{"formula": "H at the Σ3 (111)[1-10] symmetric tilt grain boundary of bcc Mo", "case": "one impurity atom per 0.69 nm²", "xc": "r²SCAN", "remark": "not checked against measurements", "ΔEFS, interstitial solute from bulk Mo to the cleaved surface, solute not relocated after cleavage (negative if bound) [eV]": -1.24}